First-principles data

H interstitial in amorphous In-Sn-O (In:Sn = 5:1), site average / HSE06 (relaxed in HSE06) (remark: a learned potential made the glass; not checked against measurements; some of its traps are shallow in r2SCAN, and may ionise in a larger cell) / relative energy of OH beside two trapped electrons with respect to the hydride (q = -1) -0.60 eV
interstitial hydrogen in amorphous indium tungsten zinc oxide (In:W:Zn = 3:1:2), site average / hybrid DFT (HSE06) (remark: a learned potential made the glass; not checked against measurements) / relative energy of OH beside two trapped electrons with respect to the hydride (q = -1) -0.64 eV
interstitial H in amorphous In2O3 (in cells of 150 atoms), site average / hybrid DFT (HSE06) (remark: a learned potential made the glass; not checked against measurements; some of its traps are shallow in r2SCAN, and may ionise in a larger cell) / relative energy of OH beside two trapped electrons with respect to the hydride (q = -1) -0.29 eV